Computed values

Crystal & Symmetry & Functional & Reflectance (450 nm) [%] & Reflectance (550 nm) [%] & Reflectance (633 nm) [%] & Reflectance (650 nm) [%] \\
\hline
ZrCo$_{6}$Ge$_{6}$ & Immm & r2SCAN meta-GGA & 47 & 46 & 43 & 43 \\